First-principles data

Crystal  Space group  Case  Method  Remark  Result
alpha-Mg3Sb2  -  (01-11) surface plane, top layer Sb, then Mg  r2SCAN+rVV10  -  outward relaxation of surface Sb atoms relative to the slab center 0.17 Å
Nb2Li6O7  P-1, triclinic  (001) surface plane, top layer Li, then O  r2SCAN meta-GGA  The ionisation energy lies outside the usual range, so it may be wrong  outward relaxation of surface Li atoms relative to the slab center -0.21 Å